[r2SCAN+rVV10] Hf(NMe2)4 adsorbed on bare Rh(111), coverage 1.01 per nm², intact: d_min(Hf_ads-Rh_surf) = 2.76 Å, d_min(N_ads-Rh_surf) = 2.17 Å, largest adsorption-induced change in Hf-N bond length = 0.108 Å, largest adsorption-induced change in C-N bond length = 0.021 Å, largest adsorption-induced change in C-H bond length = 0.012 Å